Within DFT-r2SCAN, the orthorhombic TiZrSi4 (110) surface (F222) (8.5-Å-thick slab) is found to have an electronic density of states near the Fermi level (within about 0.2 eV) of 0.535 states/eV per atom.